DFT results

Crystal, Symmetry, System, Theory, Remark, Result
intermetallic MoPt3, Pmmn, (100)-plane biaxial strain: +1.6%, r2SCAN+SOC, -, density of states N(E) averaged over approximately E_F ± 0.2 eV 0.730 states/eV per atom; energy difference ΔE with respect to the unstrained lattice 11.77 meV/atom; mean in-plane stress σ_∥ (positive = tensile) 7.316 GPa
intermetallic Ti3Cu2, I4/mmm, -, DFT (PBEsol), -, density of states N(E) averaged over approximately E_F ± 0.2 eV 1.071 states/eV per atom; Hill shear modulus 56.77 GPa; modulus of elasticity (Hill average) 149.6 GPa; single-crystal elastic constant C11 185.8 GPa; single-crystal elastic constant C12 108.9 GPa; single-crystal elastic constant C13 117.2 GPa
intermetallic VTiRh6, P4/mmm, -, hybrid DFT (HSE06), -, density of states N(E) averaged over approximately E_F ± 0.2 eV 0.406 states/eV per atom
intermetallic Fe3PtCo2, Cmmm, -, DFT (PBEsol), doubtful, density of states N(E) averaged over approximately E_F ± 0.2 eV 1.124 states/eV per atom; spin polarisation in the vicinity of the Fermi level -43.06 %